We ran HSE06 on the cesium cerium indium arsenide Cs2CeIn2As4 (C2/m) and found that its computed band gap is 1.17 eV. We ran r2SCAN+U+rVV10 on Rb2Cu3NpF12 (C2) and found that its computed band gap is 1.46 eV. We ran HSE06 on KCr2SnO8 (P1) and found that its computed band gap is 1.85 eV. We ran HSE06 on C8H24MnN2Se10Sn4 (I-4) and found that its computed band gap is 2.12 eV.